DFT results

crystal & symmetry & system & theory & remark & result & observed \\
\hline
copper arsenide (Cu$_{3}$As) & P6$_{3}$22, No. 182 & - & DFT (r2SCAN) & - & formation energy 0.2 eV per atom & Cu3As (phase not stated): formation enthalpy = -2.8 kcal/mol (298 K) \\
ordered Al$_{0.25}$In$_{0.75}$P$_{0.5}$As$_{0.25}$Sb$_{0.25}$ & P1, No. 1 & - & LAK & doubtful: it includes the strain energy of another functional's geometry & formation energy -0.4 eV per atom & - \\
sodium strontium phosphide (NaSrP) & F$\bar{4}$3m, No. 216 & - & DFT-PBEsol & - & lowest optical phonon at the zone centre (negative if imaginary) 170.8 cm⁻¹; mean electronic relative permittivity 6.105; long-wavelength refractive index (mean over directions) 2.471; birefringence (extraordinary less ordinary index) 0.000 & - \\
hafnium vanadium titanium sulfide (HfVTi$_{2}$S$_{8}$) & P3m1, No. 156 & using the HfZrTi$_{2}$S$_{8}$ cell parameters & rVV10 & - & magnetic moment 0.1 μB per atom & - \\
niobium iridium silicide (NbIrSi) & F$\bar{4}$3m, No. 216 & - & HLE17 & - & electron effective mass 0.21 electron masses & - \\
strontium lead tin oxide (SrPbSn$_{2}$O$_{6}$) & R3, No. 146 & +1.6% strain along [0001], no Poisson relaxation & DFT-PBEsol & - & lowest optical phonon at the zone centre (negative if imaginary) 86.69 cm⁻¹; mean electronic relative permittivity 4.742; long-wavelength refractive index (mean over directions) 2.178; birefringence (extraordinary less ordinary index) -0.021 & - \\
MgGa$_{2}$GeN$_{4}$ & I$\bar{4}$2m, No. 121 & -0.5% [001] uniaxial strain & DFT-PBEsol & without LO-TO splitting & highest zone-center phonon 709 cm⁻¹ & - \\
SrCu2O3 & Cmmm & at 10 GPa & hybrid DFT (HSE06) & - & density of states within about 0.4 eV of the Fermi level 0.228 states/eV per atom & - \\
Pt-Au-Cu-Zn compound PtAuCuZn & Pmmm, No. 47 & - & DFT-PBEsol & - & formation energy -0.3 eV per atom & - \\
Nb-Fe compound Nb$_{2}$Fe & P$\bar{3}$m1, No. 164 & - & MACE-MPA-0 (machine-learned potential) & - & formation energy 0.0 eV per atom & - \\
BrF$_{5}$ & Cmc2$_{1}$, No. 36 & - & HSE06+D3(BJ) & - & calculated band gap 5.8 eV & - \\
Mo-Cu-Al compound Mo$_{2}$CuAl$_{5}$ & P4/mmm, No. 123 & - & DFT-PBEsol & - & volume 14 Å³ per atom & - \\